formula; symmetry; theory; result
(C₆H₂O₂Cl₂)(Br₂); No. 2; r2SCAN+D4; signed distance to the hull of all other phases (positive above) 301 meV per atom
BaCaMnH7; P-421m; PBEsol; calculated energy band gap 0.9 eV